Computed values

Task: estimate the TASK result for near-interface C dangling bond (C_3 back-bonds) at SiO2/diamond(111) (0.9 Å into the diamond from interface 2) (remark: one site in one model; one charge is only metastable; the same calculation in HSE06 failed its lab check on Si and SiC).
Answer: transition level above valence band of diamond (+1/0) -0.61 eV